Calculated properties

formula & symmetry & functional & result \\
\hline
Ba$_{3}$In$_{4}$Bi$_{4}$ & Immm, #71 & r²SCAN+rVV10 & D$_{calc}$ 7.33 g/cm³; E$_{hull}$ (compound itself excluded from the hull) 31 meV per atom; cohesive energy E$_{c}$ 3.13 eV atom⁻¹; D(E$_{F}$) 0.25 per eV per atom \\
CsYBeTe3 & Cmcm & r²SCAN+rVV10 & heat of formation -1.25 eV atom⁻¹ \\